First-principles data

HSE06 hybrid DFT run on α-quartz SiO2 [No. 154], F–vacancy complex (F_O–V_O), lowest formation energy configuration for each q (remark: the supercell may bias an open shell's anisotropy; not checked against measurements) finished: dE_f/dε for biaxial strain in the (001) plane, tension positive, q = 0 = 4 meV/%, strain sensitivity of the defect formation energy under [100] uniaxial tensile stress, signed minimum over orientations (q = 0) = -18 meV/%, strain sensitivity of the defect formation energy under [100] uniaxial tensile stress, signed maximum over orientations (q = 0) = 39 meV/%
HSE06 hybrid DFT run on β-Ga2O3 [C2/m], Ta on Ga's site, in its lowest form at each charge (remark: the supercell may bias an open shell's anisotropy; not checked against measurements) finished: dΔE_f/dε for (001) in-plane biaxial strain (positive in tension), q = +1, ε_F = 0 at the VBM = -128 meV/%, dE^f/dε under [100] uniaxial tension, charge state +1, E_F = E_V = -3 meV/%
HSEsol run on InGaZnO4 [No. 10], Ga–Li complex (Ga_Zn–Li_Zn), cations ordered, energetically most favourable configuration at each charge (remark: the supercell may bias an open shell's anisotropy; not checked against measurements) finished: dΔE_f/dε for (001) in-plane biaxial strain (positive in tension), q = +1, ε_F = 0 at the VBM = 115 meV/%, dE^f/dε under [100] uniaxial tension, charge state +1, E_F = E_V = 20 meV/%
DD-r²SCAN run on rock-salt MgO, Li substitutional on Mg (Li_Mg), lowest formation energy configuration for each q (remark: the supercell may bias an open shell's anisotropy; not checked against measurements) finished: dΔE_f/dε for (001) in-plane biaxial strain (positive in tension), q = +1, ε_F = 0 at the VBM = -43 meV/%, minimum ∂E_form/∂ε over orientations, uniaxial tension along [110] with lateral relaxation, charge state +1, Fermi level at E_v = -20 meV/%, formation energy change per unit tensile strain under [110] uniaxial stress, highest value over orientations, q = +1, E_F at the valence band maximum = -20 meV/%
DD-r²SCAN run on baddeleyite-type HfO2, vacancy–vacancy complex (V_O–V_O), lowest formation energy configuration for each q (remark: the pair may not be bound; the supercell may bias an open shell's anisotropy; not checked against measurements) finished: dΔE_f/dε for (001) in-plane biaxial strain (positive in tension), q = +3, ε_F = 0 at the VBM = 59 meV/%, dE^f/dε under [100] uniaxial tension, charge state +3, E_F = E_V = 104 meV/%
HSEsol run on alpha-Al2O3 [R-3c], Cd on Al's site, in its lowest form at each charge (remark: the supercell may bias an open shell's anisotropy; not checked against measurements) finished: dΔE_f/dε for (001) in-plane biaxial strain (positive in tension), q = +1, ε_F = 0 at the VBM = -189 meV/%, dE^f/dε under [100] uniaxial tension, charge state +1, E_F = E_V = -66 meV/%
HSE06 hybrid DFT run on beta-Si3N4, Al–O complex (Al_Si–O_i), lowest formation energy configuration for each q (remark: the supercell may bias an open shell's anisotropy; not checked against measurements) finished: dΔE_f/dε for (001) in-plane biaxial strain (positive in tension), q = +1, ε_F = 0 at the VBM = -232 meV/%, minimum ∂E_form/∂ε over orientations, uniaxial tension along [100] with lateral relaxation, charge state +1, Fermi level at E_v = -69 meV/%, formation energy change per unit tensile strain under [100] uniaxial stress, highest value over orientations, q = +1, E_F at the valence band maximum = -66 meV/%
r2SCAN meta-GGA run on ordered Hf0.5Zr0.5O2 [No. 7], Pt substitutional on Hf (Pt_Hf), ordered phase of the alloy, minimum-energy defect configuration at each q (remark: the supercell may bias an open shell's anisotropy; not checked against measurements) finished: dΔE_f/dε for (001) in-plane biaxial strain (positive in tension), q = +1, ε_F = 0 at the VBM = -55 meV/%, dE^f/dε under [100] uniaxial tension, charge state +1, E_F = E_V = -82 meV/%